First-principles data

hydroxylated (0001) surface of hexagonal La2O3 with 10.0 OH groups per nm², Cl atom (in CH3AlCl; bonded to Al, and to La of the surface; accepting 2 H bonds from O) of the adsorbed product of the step O-H* + AlMe2Cl → O-AlMeCl* + CH4, θ = 0.83 nm⁻²; r2SCAN ΔSCF on r2SCAN+rVV10 geometries (remark: not checked against measurements; one of several forms of this termination; the surface is metastable, as it has a lower form; the product may have lower forms; a little less sure, as it converged slowly); core-level Cl 2p3/2 binding-energy shift (relative to Cl bonded to Al in gaseous AlMe2Cl): -2.38 eV; final-state (screening) part of the Cl 2p3/2 shift (relative to Cl bonded to Al in gaseous AlMe2Cl): -1.25 eV
0°-aligned GaSe bilayer with one layer shifting laterally from AbbA BccB to AbbA CaaC registry, strain: -4% biaxial, stacking order: bottom → top, anions: uppercase; optB86b-vdW (remark: the same calculation in r2SCAN+rVV10 missed its lab check; sensitive to the choice of valence shells); width of a shear domain wall (Frenkel-Kontorova model): 4.78 nm
Ge(111) with every top Ge atom bearing a single H, etch step (*Ge)2GeBr2 + Br2(g) → (*Ge)GeBr3 + *GeBr (Br2 breaking the Ge-Ge back bond; once the site has reacted with 1 HBr), 1.25 nm² supercell; RPBE//r2SCAN+rVV10 (remark: not checked against measurements; a ligand bridges two atoms, which the equation doesn't show; other bonds change too); reaction energy (from the separated reactants to the product): -0.04 eV
amorphous InGaZnO4 with 6.9 OH per nm², band of the symmetric C-H stretch of CH2 bonded to C and N (2 modes per cell) at the reacting site before the step O-SiH2(NEt2)* + H2O → O-SiH2(OH)* + HNEt2 (earlier: SiH2(NEt2)2 binds at O-H and loses NEt2 as HNEt2), 1.2 nm² cell; r2SCAN+rVV10 (remark: such values missed their lab check in r2SCAN+rVV10; one small patch, and a learned potential made the glass); harmonic wavenumber (intensity-weighted mean): 2987 cm-1; anharmonic wavenumber (Morse estimate): 2857 cm-1; harmonic wavenumber with D in place of H: 2177 cm-1
(001)-oriented polar orthorhombic Hf0.5Zr0.5O2 (space group Pca2_1) between short-circuited (110)-oriented tungsten electrodes, 8 cation planes thick, ordered alloy, bcc W strained to fit the film, abrupt single-domain model, polarization counted from cubic fluorite, polarized from bottom to top, with one added O atom in the top electrode, one per 79 Å², neutral cell, planes counted from the interface that the polarization points away from; r2SCAN+rVV10 (remark: not checked against measurements); defect-induced band shift relative to the Fermi level in cation plane 1: 0.00 eV; defect-induced band shift relative to the Fermi level in cation plane 2: 0.00 eV; defect-induced band shift relative to the Fermi level in cation plane 3: 0.00 eV; defect-induced band shift relative to the Fermi level in cation plane 4: 0.00 eV; defect-induced band shift relative to the Fermi level in cation plane 5: 0.00 eV; defect-induced band shift relative to the Fermi level in cation plane 6: -0.01 eV
reaction NH3* + Br* → NH2* + HBr* on Mo(321) precovered with 6.3 Br per nm², supercell area of 1.11 nm²; r2SCAN+rVV10//rev-vdW-DF2 (remark: the same calculation in rev-vdW-DF2 missed its lab check on clean surfaces' barriers; it binds differently on the clean surface; the clean surface's value is doubtful); energy of the transition state less that on the clean surface, both relative to the gas: 1.25 eV
reaction Rh(acac)(cod)* + O* → Rh(cyclo[CCH2CH2CHCHCH2CH2CH])(acac)* + OH* on Rh(211), acac: acetylacetonate, cod: 1,5-cyclooctadiene; harmonic transition-state theory on r2SCAN+rVV10//rev-vdW-DF2 (remark: the same calculation in rev-vdW-DF2 missed its lab check on barriers; the slab's lower magnetic state isn't used); log10 of the forward rate constant in s⁻¹ (200 °C, per site at unit coverages): 0.3; log10 of the forward rate constant in s⁻¹ (300 °C, per site at unit coverages): 2.7; log10 of the forward rate constant in s⁻¹ (400 °C, per site at unit coverages): 4.4
reactant-side complex (gas-phase ligand exchange, NbH2F3 + AlH3 → NbH3F2 + AlH2F), S = 0; PW6B95-D3(BJ)//ωB97X-D3(BJ) (remark: not checked against measurements); enthalpy at 298 K relative to the separated reactants: -134.5 kJ/mol
Sn(NMe2)4 adsorbed on bare In0.5Ga0.5As(110), undissociated, 0.51 molecules/nm²; ωB97M-V//r2SCAN+rVV10 (remark: the same calculation in r2SCAN+rVV10 missed its lab check; partly dissociated, with a bond stretched by over 18%; the alloy is an ordered stand-in); adsorption energy (negative if bound): -2.24 eV
polar orthorhombic (Pca21) ZrO2 with La on 3.12% of the cation sites and V on 3.12% of the cation sites, stress-free, one quasi-random Zr30LaVO64 cell; r2SCAN+rVV10 (remark: not checked against measurements); lattice constant a: 5.305 Å; lattice constant b: 5.075 Å; lattice constant c: 5.101 Å
freestanding (-111)-oriented monoclinic ZrO2 (P21/c) thin film with a thickness of 5 cation layers, 4 O replaced by NH on each surface per 44 Å² cell; r2SCAN+rVV10 (remark: not checked against measurements); change from the bulk in the spacing between cation layers 2 and 3 (counted from the surface, mean of both faces): 0.3 %
palladium (space group Fm-3m, #225), under [111] uniaxial tensile stress; PBEsol (remark: the same calculation in r2SCAN missed its lab check; in r2SCAN an instability sets in before the peak); ideal tensile strength (first peak of the true stress): 26.5 GPa
hydroxylated m-HfO2(-111) (2.3 terminal OH and 2.3 μ-OH per nm²), band of the bend of OH bonded to two Hf (the 2nd highest in wavenumber of 3 such; one mode per cell) at the reacting site before the step O-H* + HfCp2Cl2 → O-Hf(C5H5)2Cl* + HCl, 1.3 nm² surface cell; PBEsol (remark: such values missed their lab check in r2SCAN+rVV10; other bonds also changed, which the equation doesn't show); harmonic wavenumber: 703 cm-1
β-Si3N4(0001) surface with 6.0 NH2 and 6.0 NH groups per nm², N atom (in a molecule with no bond to the surface; bonded to C and Ta) of intact adsorbed Ta(NtBu)(NEt2)3, θ = 0.67 nm⁻²; r2SCAN ΔSCF on r2SCAN+rVV10 geometries (remark: its lab check passed, but had no case like this); core-level N 1s binding energy (from the vacuum level of the adsorbate-free surface, calibrated to one measured line): 400.87 eV; core-level N 1s binding-energy shift (relative to the substrate's own line): 0.45 eV; initial-state part of the N 1s shift (relative to the substrate's own line): 0.72 eV; final-state (screening) part of the N 1s shift (relative to the substrate's own line): -0.27 eV
VSi2 (space group P6222), free-standing 0.95 nm diameter [0001] nanowire, 36 atoms per repeat, as V12Si24; r2SCAN; share of the bulk's bonds lost in the ideal cut (bonds of up to 2.99 Å): 27 %; share of undercoordinated atoms in the ideal cut: 75 %
free-standing (001) slab of polar orthorhombic (Pca21) ZrO2 with 6 cation layers, polarization axis c, 1×2 in-plane supercell with 2 OH⁻ bound to the positively poled face and 2 H⁺ to the negatively poled face, 1 Sn replacing Zr per 53 Å² in the latter's outermost cation layer; r2SCAN+rVV10 (remark: this method missed its lab check); segregation energy from the film's middle (negative if favorable): -0.230 eV per Sn
amorphous-phase In2O3, O atom (bonded to 3 In; 3.05 Å from the defect) at an O vacancy (charge 0; the missing O was bonded to 3 In; nearest metals In at 1.8 Å, In at 2.0 Å, In at 2.6 Å, In at 3.5 Å and In at 3.8 Å); r2SCAN (remark: not checked against measurements; a learned potential made the glass; the structure isn't a minimum in HSE06; with the core hole its sign may differ); initial-state O 1s binding-energy shift (relative to its element's mean in the defect-free film): 0.18 eV; initial-state O 1s binding-energy shift (relative to the same atom without the defect): 0.02 eV
gallium nitride, lead replacing gallium (Pb_{Ga}), net charge -1 e; HSE06 (partly with r2SCAN force constants) + T-matrix (remark: not checked against measurements; the defect's scattering is probably a little low; a charged defect's resonance can depend on the cell's size); lowest resonant phonon-scattering frequency (sharp or broad, from the scattering phase shifts): 2.1 THz
H abstraction from H2O* forming OH* and H* on Ir(211) functionalized with 1.6 acac per nm², 1.82 nm² cell, acac: acetylacetonate; harmonic transition-state theory on rev-vdW-DF2 (remark: this method missed its lab check on clean surfaces' barriers; the layer rearranges into a lower form than its reference; the layer has a lower arrangement that the search missed; counts from the reactant's rearranged layer; the top may be too high, as its layer is in a higher form than the reactant's; the search may have missed a lower arrangement of the layer); log10 of the forward rate constant in s⁻¹ (200 °C): 6.7; log10 of the forward rate constant in s⁻¹ (300 °C): 7.8; log10 of the forward rate constant in s⁻¹ (400 °C): 8.6
gaseous SnCpMe2, name: (cyclopentadienyl)dimethyltin; ωB97M-V//ωB97X-D3(BJ) (remark: not checked against measurements); adiabatic electron affinity: 2.10 eV
bare Cu(111), one impact of a neutral 50 eV Ar atom, incident at 55° from the normal, on a line that passes 1.03 Å from Cu at the top and 1.82 Å from Cu at the top, slab at 0 K; r2SCAN molecular dynamics (remark: one trajectory, not a mean); kinetic energy of the atoms that stay (at the run's end, after 206 fs): 3.80 eV; gain in potential energy (at the run's end, after 206 fs): 2.98 eV; energy carried off by the damping that stands for the surrounding solid (at the run's end, after 206 fs): 6.78 eV
clean p(2×2)-reconstructed Si0.5Ge0.5(100) surface with asymmetric dimers, surface Ge atom (bonded to 3 Si, and to Si of the adsorbate; 0.4 Å below the adsorbate-free surface's top heavy atom) beside reacted SiH2Cl2 (split into ClH2Si (on Ge) and Cl (on Si)), θ = 0.82 nm⁻²; r2SCAN+rVV10 (remark: one random arrangement of the alloy; other products may be lower); shortest bond length Ge-Si: 2.41 Å; longest bond length Ge-Si: 2.45 Å; bond length Ge-Si (to the adsorbate): 2.37 Å
(101)-oriented alpha-cristobalite SiO2 with a surface concentration of 4.9 NH2/nm2, reaction N-H* + SiH(NMe2)3 → N-SiH(NMe2)2* + HNMe2 (first ligand exchange), cell area 1.63 nm²; r2SCAN+rVV10 (remark: the surface is metastable, as it has a lower form); highest occupied level of the slab (after the step, with any gaseous product gone, relative to vacuum): -5.00 eV; lowest unoccupied level of the slab (after the step, with any gaseous product gone, relative to vacuum): -0.56 eV; change in the cell's outward dipole (after the step, with any gaseous product gone, from the surface before the step): -0.06 e Å
amorphous InGaZnO_x (In/Ga/Zn molar ratio 1/1/2), O atom (neighbours Zn at 2.03 Å (which has 4 O), In at 2.11 Å (6 O), Ga at 2.15 Å (5 O), In at 2.31 Å (4 O), Zn at 2.45 Å (5 O); 3.26 Å from the defect) at an O vacancy holding one H (charge -1; as H on metal; the missing O was bonded to 1 In, 1 Ga and 2 Zn; nearest metals In at 2.0 Å, Zn at 2.0 Å, Zn at 2.1 Å, Ga at 2.2 Å and Zn at 3.4 Å); r2SCAN (remark: not checked against measurements; a learned potential made the glass; metals trap two of the electrons, and in HSE06 such forms are almost never as stable as charge +1; without the cell's charged background, about 0.2 eV higher per unit of positive charge; with the core hole its sign may differ); initial-state O 1s binding-energy shift (relative to its element's mean in the defect-free film): -0.55 eV; initial-state O 1s binding-energy shift (relative to the same atom without the defect): -0.70 eV